According to DFT (r2SCAN), orthorhombic Zn3LaCa in Cmcm (remark: metallic, and in good metals electrons carry most of the heat) has a B/G ratio of 2.57, a P-wave velocity VP of 3.51 km/s, a shear sound velocity of 1.78 km/s, an average sound velocity of 1.99 km/s, a Debye temperature TD of 205 K and a minimum lattice thermal conductivity κ_min of 0.47 W/mK.
According to r2SCAN+U, orthorhombic NiBa4SbO8 in Cmmm has a B/G ratio of 2.72, a P-wave velocity VP of 4.82 km/s, a shear sound velocity of 2.39 km/s, an average sound velocity of 2.69 km/s, a Debye temperature TD of 320 K and a minimum lattice thermal conductivity κ_min of 0.86 W/mK.
At the DFT (r2SCAN) level, orthorhombic Al2PdLa in Cmcm (remark: metallic, and in good metals electrons carry most of the heat) shows a B/G ratio of 2.12, a P-wave velocity VP of 4.76 km/s, a shear sound velocity of 2.56 km/s, an average sound velocity of 2.86 km/s, a Debye temperature TD of 306 K and a minimum lattice thermal conductivity κ_min of 0.71 W/mK.
According to DFT (r2SCAN), orthorhombic K2SbCl3F2 in P212121 has a B/G ratio of 2.16, a P-wave velocity VP of 3.12 km/s, a shear sound velocity of 1.67 km/s, an average sound velocity of 1.87 km/s, a Debye temperature TD of 190 K and a minimum lattice thermal conductivity κ_min of 0.42 W/mK.
At the r2SCAN+U level, Ca3Ni2Si4O14 in C2/c shows a B/G ratio of 2.28, a P-wave velocity VP of 6.82 km/s, a shear sound velocity of 3.59 km/s, an average sound velocity of 4.01 km/s, a Debye temperature TD of 531 K and a minimum lattice thermal conductivity κ_min of 1.5 W/mK.
According to r2SCAN+rVV10, orthorhombic GaBa2SbS5 in Pnma has a B/G ratio of 1.72, a P-wave velocity VP of 3.74 km/s, a shear sound velocity of 2.14 km/s, an average sound velocity of 2.38 km/s, a Debye temperature TD of 237 K and a minimum lattice thermal conductivity κ_min of 0.50 W/mK.
According to DFT (r2SCAN), tetragonal InAu3Mg4Sr2 in P-4m2 (remark: metallic, and in good metals electrons carry most of the heat) has a B/G ratio of 4.55, a P-wave velocity VP of 3.13 km/s, a shear sound velocity of 1.29 km/s, an average sound velocity of 1.46 km/s, a Debye temperature TD of 150 K and a minimum lattice thermal conductivity κ_min of 0.38 W/mK.
According to DFT (r2SCAN), tetragonal Al2Ir2NiCoZr2 in P-4m2 (remark: metallic, and in good metals electrons carry most of the heat) has a B/G ratio of 2.88, a P-wave velocity VP of 5.23 km/s, a shear sound velocity of 2.55 km/s, an average sound velocity of 2.86 km/s, a Debye temperature TD of 345 K and a minimum lattice thermal conductivity κ_min of 0.94 W/mK.
According to DFT (r2SCAN), rhombohedral Ga2Co7Y3 in R-3m (remark: metallic, and in good metals electrons carry most of the heat) has a B/G ratio of 2.37, a P-wave velocity VP of 4.99 km/s, a shear sound velocity of 2.59 km/s, an average sound velocity of 2.90 km/s, a Debye temperature TD of 349 K and a minimum lattice thermal conductivity κ_min of 0.92 W/mK.
At the r2SCAN+rVV10 level, orthorhombic Bi3GeS6 in Cmc21 (remark: metallic, and in good metals electrons carry most of the heat) shows a B/G ratio of 3.79, a P-wave velocity VP of 3.48 km/s, a shear sound velocity of 1.54 km/s, an average sound velocity of 1.74 km/s, a Debye temperature TD of 177 K and a minimum lattice thermal conductivity κ_min of 0.43 W/mK.
According to DFT (r2SCAN), La2GeO4(CO3) in P-1 has a B/G ratio of 2.27, a P-wave velocity VP of 5.40 km/s, a shear sound velocity of 2.85 km/s, an average sound velocity of 3.18 km/s, a Debye temperature TD of 399 K and a minimum lattice thermal conductivity κ_min of 1.1 W/mK.
According to r2SCAN+U, tetragonal Mo2Sm2O7 in I41/a has a B/G ratio of 2.18, a P-wave velocity VP of 6.65 km/s, a shear sound velocity of 3.55 km/s, an average sound velocity of 3.96 km/s, a Debye temperature TD of 503 K and a minimum lattice thermal conductivity κ_min of 1.4 W/mK.